We ran r2SCAN+rVV10 on AbbA–CaaC–AbbA–BaaB-stacked 4L GaS (atomic planes listed from the bottom, A/B/C for anions and a/b/c for cations) and found that its interlayer spacing between layers 1 and 2 from the bottom (nearest atomic planes) is 3.186 Å, its interlayer spacing between layers 2 and 3 from the bottom (nearest atomic planes) is 3.181 Å and its interlayer spacing between layers 3 and 4 from the bottom (nearest atomic planes) is 3.208 Å.